Computed values

compound & space group & system & theory & remark & result \\
\hline
rock-salt TiB & - & - & PW91 & - & N(E) within ~0.2 eV of E_F 0.609 states/eV per atom; ⟨v_F⟩ 5.727 10⁵ m/s \\
WVSe2Te2 & P-6m2 & - & LDA & - & N(E) within ~0.2 eV of E_F 0.431 states/eV per atom; spin polarisation in the vicinity of the Fermi level -12.05 %; largest atomic spin magnetic moment 0.683 Bohr magnetons \\
FeCoB & No. 69 & (100) in-plane biaxial strain of +1.6% & PBEsol & - & N(E) within ~0.2 eV of E_F 0.796 states/eV per atom; spin polarisation in the vicinity of the Fermi level -13.20 %; largest atomic spin magnetic moment 1.811 Bohr magnetons; average in-plane stress (tensile positive) 7.880 GPa \\
β-tin Si & No. 141 & - & MS2 & doubtful: it relaxed to a cell whose proportions differ from the given one's by over 8% & N(E) within ~0.2 eV of E_F 0.319 states/eV per atom; ⟨v_F⟩ 12.72 10⁵ m/s \\